Formula & Case & Functional & Remark & Result \\
\hline
α-cristobalite SiO2(101) surface with 4.9 single silanol groups per nm² & band of the symmetric Mo-Cl stretch of Cl bonded to Mo (mixed with the skeletal bend at Mo bonded to two Cl and three O; torsion of OH bonded to Si; one mode per cell) at the reacting site after the step O-MoOCl3* + H2O → O-MoOCl2(OH)* + HCl (earlier: MoOCl4 binds at O-H and loses Cl as HCl), 1.6 nm² cell & PBEsol & the product may have lower forms & mean bond length ⟨r⟩ of the stretching bonds 2.366 angstrom \\
bare β-Si3N4(0001) & band of the C-H stretch of CH3 bonded to N (the higher in wavenumber of 2 such; one mode per cell) at the reacting site after the step SiMe3(NMe2) → SiMe3* + NMe2*, 1.5 nm² cell & r2SCAN+rVV10 & the product may have lower forms & mean bond length ⟨r⟩ of the stretching bonds 1.094 angstrom; k∥ (Cartesian, interatomic, along the bond) 29.2 eV/Å² \\
clean Ru(0001) & band of the Mo-O stretch of O bonded to Mo and Ru (one mode per cell) at the reacting site after the step MoO2Cl* → MoO2* + Cl* (earlier: MoO2Cl2 dissociates at its bond to Cl), 1.0 nm² cell & r2SCAN+rVV10 & the product may have lower forms & mean bond length ⟨r⟩ of the stretching bonds 1.807 angstrom; k∥ (Cartesian, interatomic, along the bond) 26.1 eV/Å² \\
amorphous InGaZnO4 with 6.9 OH per nm² & band of the Ga-O stretch of OH bonded to Ga (one mode per cell) at the reacting site before the step O-Si(SiCl3)Cl2* + H2O → O-Si(SiCl3)Cl(OH)* + HCl (earlier: Si2Cl6 binds at O-H and loses Cl as HCl; SiCl3 = trichlorosilyl), 1.2 nm² cell & PBEsol & one small patch, and a learned potential made the glass & mean bond length ⟨r⟩ of the stretching bonds 1.827 angstrom \\
hydroxylated (-111) surface of monoclinic HfO2 with 2.3 terminal OH/nm² and 2.3 bridging OH/nm² & band of the symmetric C-H stretch of CH3 bonded to S (one mode per cell) at the reacting site after the step OH* + MeSO3H → O3SMe* + H2O, 1.3 nm² cell & r2SCAN+rVV10 & the product may have lower forms & mean bond length ⟨r⟩ of the stretching bonds 1.089 angstrom; k∥ (Cartesian, interatomic, along the bond) 31.4 eV/Å² \\
a-Al2O3 with 7.2 surface OH sites per nm² & band of the Al-O stretch of OH bonded to Al (mixed with the antisymmetric Al-O stretch of OH bonded to three Al; the 3rd highest in wavenumber of 3 such; one mode per cell), 1.1 nm² cell & r2SCAN+rVV10 & one small patch, and a learned potential made the glass & mean bond length ⟨r⟩ of the stretching bonds 1.789 angstrom; k∥ (Cartesian, interatomic, along the bond) 13.5 eV/Å² \\
H–Si(100)(2×1) with one Si–H bond per dimer atom & band of the C-C stretch of CH bonded to two C (mixed with the Si-C stretch of C bonded to two C and Si; bend of CH bonded to two C; the 4th highest in wavenumber of 4 such; one mode per cell) at the reacting site after the step Si-H* + SiPh(OMe)3 → Si-SiPh(OMe)2* + MeOH, 1.2 nm² cell & r2SCAN+rVV10 & the product may have lower forms & mean bond length ⟨r⟩ of the stretching bonds 1.398 angstrom; k∥ (Cartesian, interatomic, along the bond) 30.7 eV/Å²; share of the assigned vibration in the band 37 % \\
AlN(10-10), with one NH2 on each top Al and one H on each top N & band of the antisymmetric N-H stretch of hydrogen-bonded NH2 bonded to Al (one mode per cell) at the reacting site before the step N-H* + N-Hf(NH2)3* → (N)2Hf(NH2)2* + NH3 (earlier: HfCl4 binds at N-H and loses Cl as HCl, then NH3 replaces the grafted group's Cl with NH2, releasing HCl (three times)), 0.9 nm² cell & PBEsol & another conformer than in r2SCAN+rVV10 & mean bond length ⟨r⟩ of the stretching bonds 1.026 angstrom \\
W(110)-(2×1)-O with O in threefold hollows at half-monolayer coverage & band of the W-O stretch of O bonded to Hf and two W (one mode per cell) at the reacting site after the step HfCl4 → HfCl3* + Cl*, 1.1 nm² cell & rev-vdW-DF2 & the product may have lower forms & mean bond length ⟨r⟩ of the stretching bonds 2.167 angstrom \\
clean Mo(110) & band of the symmetric C-H stretch of CH3 bonded to Si (one mode per cell) at the reacting site before the step F* + SiMe3* → SiMe3F (earlier: SiMe3F dissociates at its bond to F), 1.1 nm² cell & r2SCAN+rVV10 & - & mean bond length ⟨r⟩ of the stretching bonds 1.095 angstrom; k∥ (Cartesian, interatomic, along the bond) 29.8 eV/Å² \\
clean (-111) surface of ZrO2 in the monoclinic phase & band of the antisymmetric C-H stretch of CH3 bonded to Si (6 modes per cell) at the reacting site after the step SiMe3(NMe2) → SiMe3* + NMe2*, 1.3 nm² cell & rev-vdW-DF2 & the product may have lower forms & mean bond length ⟨r⟩ of the stretching bonds 1.103 angstrom \\
clean Ir(111) & band of the symmetric Ta-Cl stretch of Cl bonded to Ir and Ta (one mode per cell) at the reacting site after the step TaCl5 → TaCl4* + Cl*, 1.0 nm² cell & rev-vdW-DF2 & the product may have lower forms & mean bond length ⟨r⟩ of the stretching bonds 2.431 angstrom \\